VW₃Se₇Te (space group P3m1)
functional: SCAN
net magnetic moment μ: 0.08 μ_B/atom

Au₃Li₄ (space group Immm)
functional: PET-OMat-S (machine-learned potential)
incompressibility: 52 GPa

W₂RuCo₂Si₄ (space group P3m1)
functional: GGA-PBEsol
lowest zone-centre optic mode frequency (negative when imaginary): 84.85 cm⁻¹

Al₆C₃N₂ (space group R3̄m)
functional: TPSS
remark: doubtful: it includes the strain energy of another functional's geometry
E_f: -0.60 eV/atom

LuAl2Ga6 (space group P6/mmm)
functional: r²SCAN-L
V/N: 17.9 Å3/atom

W₃C (space group Pnma)
functional: r²SCAN
E_f: 0.16 eV/atom

Cr₄TiC₅ (space group R3̄m)
functional: PET-OMat-S (machine-learned potential)
Hill-averaged shear modulus GH: 166.9 GPa
VRH-averaged elastic modulus E: 414.4 GPa
elastic stiffness constant C11: 484.1 GPa
elastic stiffness constant C12: 154.7 GPa
elastic stiffness constant C13: 167.6 GPa
elastic stiffness constant C33: 457.3 GPa

ZnCN2 (space group P63/mmc)
functional: GGA-PBEsol
incompressibility: 124 GPa

Ta₅V₂ (space group R3̄m)
functional: GGA-PBEsol
density of states within about 0.2 eV of the Fermi energy: 1.465 states/eV per atom

LaV₂Si₂C (space group P4/mmm), shear strain of +2.4% between the [100] and [001] directions
functional: PET-MAD-S 1.6 (machine-learned potential)
strain energy: 2.654 meV per atom
τ: 2.317 GPa

Ti₂FeAuCo₂Al₂ (space group P4̄m2), +1.5% biaxial strain in (001), no Poisson relaxation
functional: r²SCAN
net magnetic moment μ: 0.17 μ_B/atom

WTeO₆ (space group R3̄)
functional: HSE
median of the energy distribution of optical transitions: 6.873 eV

Ta₂Nb₂Ru₅ (space group Immm)
functional: PET-OMat-S (machine-learned potential)
lowest zone-centre optic mode frequency (negative when imaginary): 90.18 cm⁻¹

PtSSe (space group P3m1), pressurized to 6 GPa
functional: SCAN
density of states within about 0.4 eV of the Fermi energy: 0.223 states/eV per atom

Ta₄Ir₅As₅ (space group I4̄)
functional: r²SCAN
hole eff. mass (directional harmonic avg.): 0.751 m₀

W₃SnSe₈ (space group P6̄m2)
functional: LDA
remark: doubtful: it includes the strain energy of another functional's geometry
E_f: -0.40 eV/atom